When hcp Ti (pressure: 15 GPa) is calculated with GGA-PBEsol, the density of states within about 0.2 eV of the Fermi level is 0.971 states/eV per atom, the mean Fermi velocity is 2.734 10⁵ m/s, the shear modulus (Hill average) is 44.71 GPa, the Young's modulus (Hill average) is 123.2 GPa, the elastic constant C11 is 229.3 GPa and the elastic constant C12 is 142.3 GPa. When Ti (P63/mmc) at ambient pressure is measured, the shear modulus is 44.8 GPa (99.0% Ti) and the Young's modulus is 106 GPa (tensile). When Ti (α, hexagonal close-packed, P63/mmc) at ambient pressure is measured, the C11 is 162.4 GPa (single crystal, 298 K, adiabatic) and the C12 is 92 GPa (single crystal, 298 K, adiabatic).